1. HF/HCl-driven aqueous cleavage of the Si-N bond in the SiO_xN_y model cluster Si(OSiH₃)₃-NHSiH₃, 3 more waters included explicitly, 1 mol dm⁻³ etchant with its components already associated, proceeds associatively: B3LYP-D4/C-PCM (remark: this method missed its lab check; ωB97M-V's Si-N barriers are far below those from measured etch rates) free-energy increase ΔG at 25 °C between the two states identified by ωB97M-V as setting the barrier 37.9 kJ/mol
2. Si–O bond cleavage in Si(OSiH₃)F₂-OSiH₃ (a cluster model of SiO₂) by aqueous NH₂OH attacking through its O atom, 3 extra explicit H2O, [etchant] = 1 M, associative pathway: B3LYP-D4/C-PCM (remark: this method missed its lab check) free-energy increase ΔG at 25 °C between the two states identified by ωB97M-V as setting the barrier 61.0 kJ/mol
3. HF₂⁻-mediated aqueous cleavage, with NH₄⁺, of the Si-Si bond of SiH(OH)-Si on a cage edge, in a ten-atom silicon cluster model capped with H mimicking a (100) face, 3 more waters included explicitly, 1 mol dm⁻³ etchant with its components already associated, proceeds associatively: B3LYP-D4/C-PCM (remark: this method missed its lab check) free-energy increase ΔG at 25 °C between the two states identified by ωB97M-V as setting the barrier 85.2 kJ/mol
4. Ge-Ge bond scission of the Ge model cluster GeH(GeH₃)(OH)-GeH₃ by F⁻ in the presence of NH₄⁺ in water, 3 more waters included explicitly, 1 mol dm⁻³ etchant with its components already associated, proceeds directly with no adduct: B3LYP-D4/C-PCM (remark: this method missed its lab check; ωB97M-V's barriers for Ge and SiGe are far above those from measured etch rates) free-energy increase ΔG at 25 °C between the two states identified by ωB97M-V as setting the barrier 139.7 kJ/mol
5. aqueous cleavage of the Si-O bond of Si-OH at a corner of the cage Si4O6, whose other corners bear H (a cluster model of SiO2) by acid hydrolysis with H3O⁺, 3 extra explicit H2O, [etchant] = 1 M, associative pathway: B3LYP-D4/C-PCM (remark: this method missed its lab check; probably too high, as the hydronium must stay beside the bond) free-energy increase ΔG at 25 °C between the two states identified by ωB97M-V as setting the barrier 69.7 kJ/mol
6. Si–N bond rupture upon H₃PO₄ attack on the silicon nitride model compound SiF₃-NHSiH₃ in aqueous media, associative path, 1 extra explicit water, 1 M etchant: B3LYP-D4/C-PCM (remark: this method missed its lab check; ωB97M-V's Si-N barriers are far below those from measured etch rates) free-energy increase ΔG at 25 °C between the two states identified by ωB97M-V as setting the barrier 55.1 kJ/mol
7. Si etch reaction in which OH⁻(aq) accompanied by N(CH₃)₄⁺(aq) cleaves the Si-Si bond of the model cluster SiH(SiH₃)(OH)-SiH₃, 3 more waters included explicitly, 1 mol dm⁻³ etchant with its components already associated, proceeds associatively: B3LYP-D4/C-PCM (remark: this method missed its lab check) free-energy increase ΔG at 25 °C between the two states identified by ωB97M-V as setting the barrier 59.7 kJ/mol
8. Si-C bond of SiF₃-CH₂F cleaved by water in aqueous solution (a cluster model of an as-made or plasma-treated low-k film), associative route in pure H₂O, 3 explicit waters in addition to the reactants: B3LYP-D4/C-PCM (remark: this method missed its lab check) free-energy increase ΔG at 25 °C between the two states identified by ωB97M-V as setting the barrier 136.8 kJ/mol